[r²SCAN] Ga2O3 in the amorphous state, O atom (bonded to 3 Ga; 3.71 Å from the defect) at interstitial H (charge +1; as a hydroxyl; nearest metals Ga at 2.4 Å, Ga at 2.5 Å, Ga at 2.6 Å, Ga at 2.6 Å and Ga at 2.7 Å) (remark: such values missed their lab check; a learned potential made the glass): quadrupole coupling C_Q of ¹⁷O = 5.71 MHz, field-gradient asymmetry η = 0.57
[HSE06 on r2SCAN geometries] amorphous indium gallium zinc oxide with an atomic ratio of In:Ga:Zn = 5:1:3, O atom (bonded to 2 In and 2 Zn; 3.21 Å from the defect) at an O vacancy holding two H (charge 0; as two H on metals; the missing O was bonded to 3 In and 1 Zn; nearest metals In at 1.9 Å, In at 2.5 Å, In at 2.5 Å, Zn at 2.6 Å and In at 3.6 Å) (remark: such values missed their lab check; a learned potential made the glass): quadrupole coupling C_Q of ¹⁷O = 1.86 MHz
[r²SCAN] amorphous indium gallium zinc oxide with an atomic ratio of In:Ga:Zn = 4:2:3, O atom (bonded to 1 In, 1 Ga and 2 Zn; 3.68 Å from the defect) at an O vacancy holding one H (charge +1; as H on metal; the missing O was bonded to 3 In and 1 Zn; nearest metals In at 2.1 Å, In at 2.3 Å, Zn at 2.3 Å, In at 2.4 Å and Zn at 3.2 Å) (remark: such values missed their lab check; a learned potential made the glass): quadrupole coupling C_Q of ¹⁷O = -2.16 MHz, field-gradient asymmetry η = 0.78
[HSE06 on r2SCAN geometries] low-density amorphous InGaZnO4 (5.53 g/cm³), O atom (bonded to 2 In and 2 Zn at 1.96 to 2.30 Å), non-defective cell, melt-quench realization 7 (remark: such values missed their lab check; a learned potential made the glass): quadrupole coupling C_Q of ¹⁷O = -2.39 MHz
[LAK on r2SCAN geometries] amorphous indium gallium zinc oxide with an atomic ratio of In:Ga:Zn = 1:3:2, O atom (bonded to 1 In and 3 Ga at 1.86 to 2.30 Å), non-defective cell, melt-quench realization 1 (remark: such values missed their lab check; a learned potential made the glass; the sign means little, as η is near 1): quadrupole coupling C_Q of ¹⁷O = 2.21 MHz
[LAK on r2SCAN geometries] In2O3 in the amorphous state, O atom (bonded to 4 In; 3.78 Å from the defect) at interstitial H (charge +1; as a hydroxyl; nearest metals In at 2.6 Å, In at 2.6 Å, In at 2.6 Å, In at 3.1 Å and In at 3.5 Å) (remark: such values missed their lab check; a learned potential made the glass; the sign means little, as η is near 1): quadrupole coupling C_Q of ¹⁷O = 2.25 MHz
[r²SCAN] amorphous indium gallium zinc oxide with an atomic ratio of In:Ga:Zn = 1:2:1, O atom (bonded to 1 In and 2 Ga at 1.83 to 2.22 Å), non-defective cell, melt-quench realization 4 (remark: such values missed their lab check; a learned potential made the glass): quadrupole coupling C_Q of ¹⁷O = 5.28 MHz, field-gradient asymmetry η = 0.29
[LAK on r2SCAN geometries] amorphous In-Zn mixed oxide with a molar In-to-Zn ratio of 1:1, O atom (bonded to 2 In and 1 Zn; 3.07 Å from the defect) at an O vacancy (charge +2; the missing O was bonded to 4 In; nearest metals In at 1.8 Å, In at 2.3 Å, In at 2.7 Å, In at 2.7 Å and In at 3.4 Å) (remark: such values missed their lab check; a learned potential made the glass; the structure isn't a minimum in HSE06; includes a lasting rearrangement of the glass): quadrupole coupling C_Q of ¹⁷O = 5.46 MHz